formula; symmetry; case; functional; result
Zn₅S₃SeTe; R3m, rhombohedral; -; Stillinger-Weber (force field); lowest q = 0 optical phonon frequency ν_opt (minus sign if imaginary) 47.53 cm-1
SrBi₂S₆; P3̄1m, trigonal; ε_[11̄00] = -1%, uniaxial; r2SCAN meta-GGA; lowest q = 0 optical phonon frequency ν_opt (minus sign if imaginary) 30.60 cm-1
SrMgTl₂Cl₆; R3̄, rhombohedral; -; HSE06 hybrid DFT; lowest q = 0 optical phonon frequency ν_opt (minus sign if imaginary) 28.51 cm-1
SrCaSbI; R3m, rhombohedral; -; PET-OMAD-S (machine-learned potential); "lowest q = 0 optical phonon frequency ν_opt (minus sign if imaginary) 51.21 cm-1; direction-averaged lattice contribution to the thermal conductivity at 300 K 0.769 W m-1 K-1; κph(300 K) perpendicular to the c axis 0.812 W m-1 K-1; c-axis component of the lattice thermal conductivity tensor at 300 K 0.682 W m-1 K-1; isotopically pure lattice thermal conductivity κ_pure at 300 K, averaged over x, y and z 0.772 W m-1 K-1"
Au₃Sn; Pmmn, orthorhombic; -; GGA-PBEsol; lowest q = 0 optical phonon frequency ν_opt (minus sign if imaginary) 33.86 cm-1
Nb₂WB₆; R3̄m, rhombohedral; -; r2SCAN meta-GGA; lowest q = 0 optical phonon frequency ν_opt (minus sign if imaginary) 99.46 cm-1
Hf₂WPd; P4/mmm, tetragonal; ε_[110] = +4.5%, uniaxial; PET-OMat-S (machine-learned potential); lowest q = 0 optical phonon frequency ν_opt (minus sign if imaginary) 75.30 cm-1
SnBi4O7; P-3m1; -; rVV10; lowest q = 0 optical phonon frequency ν_opt (minus sign if imaginary) -140.6 cm-1
Ti₃Se₅Te; P3m1, trigonal; -; r²SCAN+D3(BJ); lowest q = 0 optical phonon frequency ν_opt (minus sign if imaginary) 23.19 cm-1
silicon carbide; P3m1, trigonal; (112̄0)-plane biaxial strain: +3%, cell clamped out of plane; GGA-PBEsol; lowest q = 0 optical phonon frequency ν_opt (minus sign if imaginary) 159.7 cm-1
VBiO₅; C2/c, monoclinic; (001)-plane biaxial strain: +1.5%, cell clamped out of plane; r2SCAN meta-GGA; lowest q = 0 optical phonon frequency ν_opt (minus sign if imaginary) 41.25 cm-1
BaAu₂SnTe₄; I222, orthorhombic; -; PET-OMat-S (machine-learned potential); lowest q = 0 optical phonon frequency ν_opt (minus sign if imaginary) 21.04 cm-1
MnCoRuSn; Pmmm, orthorhombic; -; MACE-MPA-0 (machine-learned potential); lowest q = 0 optical phonon frequency ν_opt (minus sign if imaginary) 115.3 cm-1
Zn₂SSe; I4̄2d, tetragonal; (110)-plane biaxial strain: +1%, cell clamped out of plane; MACE-MPA-0 (machine-learned potential); lowest q = 0 optical phonon frequency ν_opt (minus sign if imaginary) 75.59 cm-1
Ba₃Hf₂O₇; I4/mmm, tetragonal; -0.75% (100) biaxial strain; GGA-PBEsol; "lowest q = 0 optical phonon frequency ν_opt (minus sign if imaginary) 61.57 cm-1; mean electronic dielectric constant ε∞ 4.579; polarization-averaged long-wavelength refractive index 2.140"
CdZnSSe; P3m1, trigonal; -2.4% (0001) biaxial strain; HSE06 hybrid DFT; lowest q = 0 optical phonon frequency ν_opt (minus sign if imaginary) 26.50 cm-1
stannite Cu₂CdSnTe₄; -; -; r2SCAN meta-GGA; lowest q = 0 optical phonon frequency ν_opt (minus sign if imaginary) 44.22 cm-1
HfMo2TiN2; Pm; -; SevenNet-l3i5 (machine-learned potential); lowest q = 0 optical phonon frequency ν_opt (minus sign if imaginary) 97.32 cm-1
V3Cu2; I4/mmm; at 3 GPa; GGA-PBEsol; lowest q = 0 optical phonon frequency ν_opt (minus sign if imaginary) 154.8 cm-1
Ag₂Ga₂GeO₆; C2/m, monoclinic; under 9 GPa; PET-OMAD-S (machine-learned potential); lowest q = 0 optical phonon frequency ν_opt (minus sign if imaginary) 51.23 cm-1
1T-platinum(IV) sulfide; -; -3% (101̄0) biaxial strain; optB88-vdW; lowest q = 0 optical phonon frequency ν_opt (minus sign if imaginary) 286.1 cm-1
Mg₂CdZn₂O₅; I4̄m2, tetragonal; -; HISS; lowest q = 0 optical phonon frequency ν_opt (minus sign if imaginary) 74.89 cm-1
BSeF; Amm2, orthorhombic; -; r²SCAN+D3(BJ); lowest q = 0 optical phonon frequency ν_opt (minus sign if imaginary) 73.15 cm-1
InGa₄As₂P₃; R3m, rhombohedral; -; GGA-PBEsol; lowest q = 0 optical phonon frequency ν_opt (minus sign if imaginary) 43.21 cm-1